Simulation summary

| Formula | Symmetry | Case | Functional | Wire-grid extinction ratio at 365 nm [dB] | Wire-grid transmittance at 365 nm [%] |
|---|---|---|---|---|---|
| Ti2InC | P63/mmc | gap: HSE06, wavelength: 365, period: 50, width: 15, height: 150 | Meep, on r2SCAN | 25.8 | 80 |
| La2Cu2Sn | Cmmm | - | Meep, on r2SCAN | 24.0 | 65 |
| Sr2GdRuO6 | P2_1/c | - | Meep, on r2SCAN with the gap of HSE06 | 7.2 | 80 |
| Gd4AsSe3 | I4/mmm | - | Meep, on r2SCAN | 10.1 | 76 |
| anti-CdI2-type Ti2O | P-3m1 | - | Meep, on r2SCAN | 34.1 | 64 |
| Mn8H5 | P-4m2 | - | Meep, on r2SCAN | 22.6 | 65 |
| LaPtIn | P-62m | - | Meep, on r2SCAN | 28.3 | 65 |
| Ca2Pd6As3 | P-62m | - | Meep, on r2SCAN | 19.5 | 63 |
| Ba11Mg8Bi14 | C2/m | gap: HSE06, wavelength: 365, period: 100, width: 30, height: 150 | Meep, on r2SCAN | 32.4 | 65 |
| YCu4Hg | F-43m | - | Meep, on r2SCAN | 24.3 | 66 |
| In3S4 | Fd-3m | - | Meep, on r2SCAN | 10.2 | 80 |
| ordered InSb0.5As0.5 | I-42d | - | Meep, on r2SCAN+rVV10 with the gap of HSE06 | 25.5 | 67 |
| ZnGaAsS | R3m | - | Meep, on r2SCAN with the gap of HSE06 | 12.8 | 78 |
| Fe4Zn | Fmmm | - | Meep, on r2SCAN | 30.4 | 65 |
| Hf2SiSe2 | R-3m | - | Meep, on r2SCAN+rVV10 | 20.1 | 69 |
| CaAgSb | Pnma | gap: own, wavelength: 365, period: 100, width: 30, height: 150 | Meep, on r2SCAN | 34.0 | 66 |
| LiBa4Pb12 | Im-3m | - | Meep, on r2SCAN | 17.4 | 64 |
| Ag4CdIn | F-43m | - | Meep, on r2SCAN | 16.1 | 64 |
| Co3PdO6 | P2/m | - | Meep, on r2SCAN with the gap of HSE06 | 38.3 | 62 |
| Ba5Ga2Bi | I4/mcm | - | Meep, on r2SCAN | 21.4 | 65 |
| PuIn2Bi | P4/mmm | - | Meep, on r2SCAN | 27.4 | 69 |
| HfTaPd6 | P4/mmm | - | Meep, on r2SCAN | 44.7 | 62 |
| ScCoAl | Amm2 | - | Meep, on r2SCAN | 23.3 | 65 |
| Sc2Pd2Tl | Cmmm | - | Meep, on r2SCAN | 29.5 | 65 |